Calculated properties

## single V adatom on the Pt(100) surface
r2SCAN+rVV10 results
remark: functionals disagree on its spin
shortest adatom–Pt bond length at the global-minimum site: 2.39 angstrom
had at the global-minimum site (zero at the clean surface's outermost atom): 1.40 angstrom
Bader charge at the lowest-energy site: 1.26 e
adatom spin moment magnitude (Hirshfeld) at the preferred adsorption site: 1.32 μ_B

## boron grain-boundary diffusion along the CSL Σ5 (310)[001] symmetric tilt boundary in face-centred cubic copper
PBEsol results
remark: the same calculation in r2SCAN missed its lab check
[001] diffusion activation energy, migration plus any defect formation: 1.09 eV
[1-30] diffusion activation energy, migration plus any defect formation: 1.66 eV
minimum activation energy over directions, referenced to bulk diffusion: 0.11 eV
difference between grain-boundary and bulk activation energies plus segregation energy (lowest-barrier direction): -1.61 eV

## amorphous Ga-Zn-O with Ga:Zn = 5:1, O atom (bonded to 3 Ga; 3.18 Å from the defect) at an O vacancy (charge 0; the missing O was bonded to 2 Ga and 1 Zn; nearest metals Ga at 1.6 Å, Ga at 1.7 Å, Zn at 2.6 Å, Ga at 3.0 Å and Ga at 3.3 Å)
r²SCAN results
remark: not checked against measurements; a learned potential made the glass; with the core hole its sign may differ
O 1s binding energy shift without final-state effects, relative to the O average in the defect-free film: -0.34 eV
initial-state O 1s core-level binding energy shift relative to the same atom in the defect-free structure: -0.02 eV

## amorphous HfO2 on monolayer WSe2, O atom (bonded to 3 Hf at 2.02 to 2.11 Å; 2.7 Å from the defect's centre; 4.5 Å into the amorphous HfO2 from the other interface) at interstitial H (charge +1; 6.7 Å into the amorphous HfO2 from the interface) in a stack
r2SCAN ΔSCF on HSE06+D3(BJ) geometries results
remark: atoms' shifts narrowly missed their lab check; one small model of the interface; includes a wider rearrangement of the stack
O 1s core-level shift (CLS) referenced to the same atom in the defect-free cell: 0.51 eV